compound  case  theory  Rh–N(ring) bond length [Å]  shortest Rh–O(water) distance [Å]  Rh–H2O bond length (max) [Å]
aqueous [Rh(C3H4N2)(H2O)5]³⁺ ion  octahedral, singlet, ligand bound by 1 ring N, protonated at ring N; ligand, in any protonation state: pyrazole  B3LYP-D4/C-PCM with no outer waters  1.997  2.043  2.084